First-principles data

Calculations on Si5C (#10) ((001) in-plane biaxial strain of -2.25%) with DFT (PBEsol) yield a cell volume per atom of 15.8 Å3/atom.

Calculations on Sc5Ag4In (#123) ((001) in-plane biaxial strain of +2.25%) with DFT (PBEsol) yield a cell volume per atom of 20.1 Å3/atom.